At the PET-OMat-S (machine-learned potential) level, the (010) surface of LiBO2 (P21/c) (4.4 Å film) shows a γ_surf of 0.89 J m⁻².
At the DFT (r2SCAN) level, the (001) CoPdSi₂ surface (P2₁, monoclinic) (13.8 Å slab) (remark: doubtful: it includes the strain energy of another functional's geometry) shows a γ_surf of 1.23 J m⁻².
At the MACE-MPA-0 (machine-learned potential) level, a (010) slab of Ta₂O₅ (ditantalum pentoxide) (Cmmm, orthorhombic) (19.5 Å slab) shows a γ_surf of 0.69 J m⁻².
According to DFT (LDA), the (100) HfNiGeSi surface (Pmn2₁, orthorhombic) (3.9 Å slab) (remark: doubtful: it includes the strain energy of another functional's geometry) has a γ_surf of 1.62 J m⁻².
According to DFT-PBEsol, the (110) PbBi surface (P4/mmm, tetragonal) (10.0 Å slab) (remark: doubtful: it includes the strain energy of another functional's geometry) has a γ_surf of 0.48 J m⁻².
According to MACE-MPA-0 (machine-learned potential), the (101̄0) wurtzite zinc telluride surface (P6₃mc, hexagonal) (14.8 Å slab) has a γ_surf of 0.18 J m⁻². As measured, ZnTe (F-43m) has a surface energy of 0.56 J/m² ((110) face, fracture energy, fracture experiments).
According to DFT-PBEsol, the (110) surface of B2 CoFe (Pm-3m) (7.9 Å film) has a γ_surf of 2.66 J m⁻².
At the DFT-PBE level, the (100) VMoGe₄ surface (P2₁/m, monoclinic) (6.3 Å slab) (remark: doubtful: it includes the strain energy of another functional's geometry) shows a γ_surf of 1.64 J m⁻².
At the DFT-PBE level, the (101̄0) B4 zinc monoxide surface (8.5 Å slab) shows a γ_surf of 0.85 J m⁻².
At the MACE-MPA-0 (machine-learned potential) level, the (112̄0) ordered Mg₀.₅Zn₀.₅O surface (R3m, rhombohedral) (8.0 Å slab) shows a γ_surf of 1.15 J m⁻².
According to MACE-MPA-0 (machine-learned potential), the (112̄0) LaYSb₂ surface (R3̄m, rhombohedral) (4.5 Å slab) has a γ_surf of 0.83 J m⁻².
At the DFT-PBE level, the (112̄0) GaAl₃AsSb₃ surface (R3m, rhombohedral) (4.3 Å slab) shows a γ_surf of 0.42 J m⁻².
At the PBEsol+D3 level, the (100) surface of Ga5P2As3 (Imm2) (7.9 Å film) (remark: doubtful: it includes the strain energy of another functional's geometry) shows a γ_surf of 0.93 J m⁻².
According to PET-MAD-S 1.6 (machine-learned potential), the (112̄0) ordered PbTe₀.₅S₀.₅ surface (R3̄m, rhombohedral) (6.7 Å slab) has a γ_surf of 0.53 J m⁻².
At the non-SCC DFTB (tight binding) level, the (110) CSi₂ surface (Imma, orthorhombic) (6.4 Å slab) shows a γ_surf of 0.81 J m⁻².
According to DFT-PBEsol, the (11-20) surface of GaAl3N3P (P3m1) (8.2 Å film) (remark: doubtful: it includes the strain energy of another functional's geometry) has a γ_surf of 0.99 J m⁻².